Al$_{3}$PAs$_{2}$ in I$\bar{4}$m2, No. 119
functional: LAK
remark: without LO-TO splitting
top zone-centre optical mode: 438 cm-1

Ni$_{4}$AgCuSn$_{2}$ in P4/mmm, No. 123, uniaxial [100] strain of +1%
functional: PBEsol
density of states within about 0.2 eV of the Fermi energy: 0.553 states/eV per atom
E$_{strain}$: 0.017 meV/atom
applied uniaxial stress (σ > 0 for tension): -0.028 GPa

w-BN in P6$_{3}$mc, No. 186
functional: PBEsol
polycrystalline shear modulus in the Voigt-Reuss-Hill approximation: 389.6 GPa
Young's modulus (Voigt–Reuss–Hill average): 875.0 GPa
elastic stiffness coefficient c$_{11}$: 951.1 GPa
elastic stiffness coefficient c$_{12}$: 139.9 GPa
elastic stiffness coefficient c$_{13}$: 62.21 GPa
measured: BN (cubic, F-43m): shear modulus = 405 GPa (polycrystal, 298 K, binderless sintered, grain size 2-12 um); BN (phase not stated): Young's modulus = 33.9 GPa (ceramic, 296 K, hot-pressed, perpendicular orientation)

CaZn$_{2}$P$_{2}$ in P$\bar{3}$m1, No. 164, (11$\bar{2}$0)-plane biaxial strain: +0.75%
functional: PBE+D3
hole effective mass (harmonic mean over directions): 0.227 m_0
E$_{strain}$: 0.983 meV/atom
mean biaxial stress (tension positive): 1.155 GPa

Zn5SeTe4 in R3m
functional: PBE
computed lowest direct bandgap: 0.591 eV

PtIrSi$_{2}$ in Pm, No. 6
functional: WC
remark: doubtful: it includes the strain energy of another functional's geometry
ΔE$_{f}$: -0.77 eV per atom

MgZnSe$_{2}$ in R3m, No. 160
functional: LDA
hole effective mass (harmonic mean over directions): 0.294 m_0
polycrystalline shear modulus in the Voigt-Reuss-Hill approximation: 20.95 GPa
Young's modulus (Voigt–Reuss–Hill average): 56.28 GPa
elastic stiffness coefficient c$_{11}$: 94.02 GPa
elastic stiffness coefficient c$_{12}$: 44.38 GPa

ScNb$_{3}$ in P2/m, No. 10, uniaxial [100] strain of -1%
functional: PBEsol
atomic volume: 18.3 Å3/atom

AgIn in P4/mmm, No. 123, (001)-plane biaxial strain: +1.2%
functional: r2SCAN+D4
computed electronic band gap: 0.00 eV

rock-salt TaC in Fm$\bar{3}$m, No. 225
functional: PBE
elastic stiffness coefficient c$_{44}$: 183.9 GPa
polycrystalline Poisson's ratio ν (Hill average): 0.219
speed of sound (longitudinal, polycrystalline): 6.607 km/s
polycrystalline shear wave velocity: 3.963 km/s
θ$_{D}$^el: 585.3 K
measured: C44 = 190 GPa (B1, single crystal, neutron data), Poisson's ratio = 0.25, Debye temperature = 616 K (NaCl type, calorimetric)

Fe$_{2}$RuPd$_{2}$Ni$_{3}$ in Pmm2, No. 25, (010)-plane biaxial strain: +1.5%
functional: PBE
d$_{max}$ from Ni to its first coordination shell: 2.662 Å
(010) out-of-plane strain: -1.611 %

Ba$_{4}$CaZr$_{5}$O$_{15}$ in Cmmm, No. 65, uniaxial [001] strain of +2%
functional: rigid-ion Morse (force field)
atomic volume: 14.8 Å3/atom

Mg2TiSiO6 in R3, -3.6% uniaxial strain along [0001], other dimensions held
functional: rigid-ion Morse (force field)
E$_{strain}$: 12.70 meV/atom
applied uniaxial stress (σ > 0 for tension): -11.76 GPa

CoAs in P6$_{3}$mc, No. 186
functional: SevenNet-l3i5 (machine-learned potential)
ΔE (vs. Pnma phase): 330.0 meV/atom

CoPbH$_{3}$ in Cmcm, No. 63
functional: rev-vdW-DF2
atomic volume: 11.3 Å3/atom

TaMo3As4 in P-6m2
functional: PBE
atomic volume: 16.7 Å3/atom